First-principles data

SrGaAlS₄ (P4/nbm) by r2SCAN shifted to the HSE06 gap => photon energy at which the direct absorption coefficient reaches 1 μm⁻¹ 4.30 eV, theoretical optical absorption onset relative to Eg 0.55 eV, photon energy at which the direct absorption coefficient reaches 10 μm⁻¹ 4.67 eV, direct contribution to the absorption coefficient at 589 nm 0.00 per μm, ideal solar cell efficiency for a 0.5 μm thick absorber with direct absorption only 0.0 %
PdTiTe₂ (P2₁/c) by r2SCAN+rVV10 => ρλ figure of merit along the worst transport axis 757 ×10⁻¹⁶ Ω m²